DFT results

A surface Ru atom (bonded to 9 Ru, and to C of the adsorbate; level with the adsorbate-free surface's top heavy atom; one of 3 alike) beside the adsorbed product of the step Ru(dmbd)(CO)3 → Ru(dmbd)(CO)2* + CO* (dmbd = 2,3-dimethylbutadiene) on clean (0001) surface of ruthenium (coverage = 0.99/nm2) was studied in r2SCAN ΔSCF on r2SCAN+rVV10 geometries (remark: its lab check passed, but had no case like this; the product may have lower forms), where its Ru 3d5/2 XPS peak position on a Fermi-referenced binding-energy scale calibrated with one measured line equals 279.59 eV, its Ru 3d5/2 chemical shift referenced to the substrate's own Ru 3d5/2 line equals -0.40 eV, its initial-state part of BE(Ru 3d5/2) − BE(substrate Ru 3d5/2) equals -0.34 eV and its final-state contribution to the Ru 3d5/2 core-level shift relative to the substrate peak equals -0.06 eV.